First-principles data

compound, symmetry, theory, remark, result
rhombohedral ordered K₂S₀.₅Se₀.₅, "R3̄m, rhombohedral", r2SCAN, -, volume 35.8 Å³ per atom
YTiRu2, P4/mmm, HSE06, without LO-TO splitting, highest-frequency Γ mode without LO–TO splitting 315 cm^-1
YGa, Cmcm, HSE06, without LO-TO splitting, highest-frequency Γ mode without LO–TO splitting 209 cm^-1
rhombohedral NaH₃N₃C₃O₃Cl, "R3m, rhombohedral", GW (G0W0@HSE06), -, computed direct band gap 9.031 eV
hexagonal PbSn₂Ta₃Se₆, "P6̄2m, hexagonal", r2SCAN, -, mass density 8.413 g/cm^3; nearest-neighbor distance averaged over all atoms 2.694 Å; lattice parameter along the a axis 5.976 Å; lattice parameter c 9.326 Å; average distance from Sn to its 2 nearest neighbors 2.999 Å; average distance from Pb to its 2 nearest neighbors 3.020 Å
orthorhombic SeO₃, "Pnna, orthorhombic", PBEsol, -, lowest ω_opt(Γ) (< 0 if imaginary) 73.81 cm^-1
GaAl3Sb4, Pmm2, PBEsol, -, volume 29.0 Å³ per atom
cubic VCa₂O₄, "Fd3̄m, cubic", LDA, -, computed energy band gap 0.00 eV
monoclinic LuBi₂O₄F, "C2/m, monoclinic", PBEsol, -, lowest ω_opt(Γ) (< 0 if imaginary) 60.02 cm^-1; average high-frequency dielectric constant 5.824; directionally averaged long-wavelength refractive index 2.413
trigonal ScY₃C₂Te₂, "P3m1, trigonal", r2SCAN, -, mass density 5.733 g/cm^3; nearest-neighbor distance averaged over all atoms 2.657 Å; lattice parameter along the a axis 3.793 Å; lattice parameter c 13.74 Å; average distance from the Te site to its 6 nearest neighbors 3.074 Å
PbGe3Se2Te2, Cm, r2SCAN, -, formation energy per atom -0.20 eV atom⁻¹
orthorhombic AlZn₂Ag₄, "Cmmm, orthorhombic", HSE03, -, volume 17.6 Å³ per atom